compound; functional; remark; thermochemical threshold energy at 0 K [eV]
gas-phase ion-pair dissociation e⁻ + MoS3 → MoS2⁺ + S⁻ + e⁻; PBE0-D3(BJ)//ωB97X-D3(BJ); "not checked against measurements; the double hybrid and the other functionals disagree"; 10.22